{"formula": "CdI2-type hafnium disulphide", "case": "ruthenium interstitial defect (Ru_i)", "xc": "hybrid DFT (HSE06)", "remark": "a lower state may be missing; a further charge may be stable; this method missed its lab check", "highest stable charge [e]": 2}
{"formula": "reaction Co(acac)3* → Co(CH3C(O)CHC(CH2)O)(acac)2* + H* on Si-terminated CoSi2(111) precovered with 4.0 CH3 per nm²", "case": "1.49 nm² cell, acac: acetylacetonate", "xc": "harmonic transition-state theory on RPBE//rev-vdW-DF2", "remark": "may be too fast, as any rise to the separated fragments isn't counted; the reactant is unbound in this method, so this means little", "log10 of the forward rate constant in s⁻¹ (200 °C)": -8.6, "log10 of the forward rate constant in s⁻¹ (300 °C)": -4.9, "log10 of the forward rate constant in s⁻¹ (400 °C)": -2.3}
{"formula": "monoclinic zirconium dioxide", "sg": "P21/c, #14", "case": "gallium–niobium defect pair (GaZr–NbZr), charge -1, spin 1/2, about C1 symmetry, nucleus: Nb with 7 O at 1.99 to 2.28 Å, part of the defect and with the most spin", "xc": "hybrid DFT (HSE06)", "remark": "transition-metal guests' couplings missed their lab check; much of the isotropic part may be the PAW potential's error; the PAW potential put a test molecule's isotropic part far off; the orbital term is left out, and may be large", "principal ⁹³Nb hyperfine value (smallest in size) [MHz]": -23.6, "principal ⁹³Nb hyperfine value (middle in size) [MHz]": -301, "principal ⁹³Nb hyperfine value (largest in size) [MHz]": -394, "core-polarization part of the isotropic ⁹³Nb hyperfine coupling [MHz]": -48.7}
{"formula": "bare monoclinic WO3(001)", "case": "ordered monolayer of the thiol C11H25NS (R-SH → RS* + H*, R = 11-aminoundecyl, H* on a surface anion), 1.84 molecules per nm², 1 per cell", "xc": "rev-vdW-DF2", "remark": "this kind of calculation missed its lab check; protons moved, so the layer isn't quite the equation's product", "monolayer thickness (from the uncoated surface's top atom to the molecules', not counting H) [Å]": 5.5}
{"formula": "cubic C (carbon)", "sg": "Fd-3m, #227", "case": "beryllium–vacancy pair (BeC–VC), net spin 2 μB at charge -2 and 1 μB at charge -3", "xc": "HISS", "remark": "an unsure charge correction", "mass-weighted displacement ΔQ between the charge states (-2/-3) [amu^½ Å]": 0.64, "largest displacement of an atom between the charge states (-2/-3) [Å]": 0.17}
{"formula": "α-quartz SiO2(0001) with 9.7 geminal silanols per nm²", "case": "recoil ejection of Si(OH)2 from the surface, kick along the outward normal to the group Si(OH)2 as a whole, which has 2 Si-O bonds to the surface and whose Si lies 1.00 Å below the highest atom, 1.44 nm² cell at 0 K, one trajectory after a recoil of 17.04 eV, the departing fragment being the kicked atoms with any ligands that hung on them, less any that have broken away", "xc": "r2SCAN molecular dynamics", "remark": "may be off, as the trajectory didn't conserve energy well", "rise of the departing fragment (at 7.45 fs) [Å]": 0.53, "rise of the departing fragment (at 16.48 fs) [Å]": 1.07, "rise of the departing fragment (at 26.6 fs) [Å]": 1.54, "rise of the departing fragment (at 42.45 fs) [Å]": 2.01, "rise of the departing fragment (at 72.28 fs) [Å]": 2.51, "rise of the departing fragment (at 119.58 fs) [Å]": 3.01}
{"formula": "Hf-substituted 2H-MoSe2 (P63/mmc, 4.17% of Mo replaced, N_Hf = 6.7×10²⁰ cm⁻³)", "case": "bulk layered crystal, periodic array of neutral dopants, at the undoped r2SCAN+rVV10 lattice, no spin-orbit coupling", "xc": "TASK on r2SCAN+rVV10 geometries", "remark": "not checked against measurements; its carriers are neither clearly free nor bound; the valence band edge is ill-defined", "shift on doping of the lowest level into which the valence band edge splits [eV]": -0.526, "spectral weight of the lowest level into which the valence band edge splits [%]": 13, "shift on doping of the second-lowest level into which the valence band edge splits [eV]": 0.123, "spectral weight of the second-lowest level into which the valence band edge splits [%]": 85}
{"formula": "Ga vacancy near the interface of SiO2 on the polar faces of GaN", "case": "6.0 Å into the GaN from interface 1, the Ga face, (0001), of GaN against SiO2, at a site bonded to 4 N", "xc": "TASK", "remark": "one site in one model; the defect moves or rebonds away from this site; not converged with the cell's size; an unsure charge correction; the same calculation in HSE06 missed its lab check", "transition level above valence band of GaN (+3/0) [eV]": 0.23}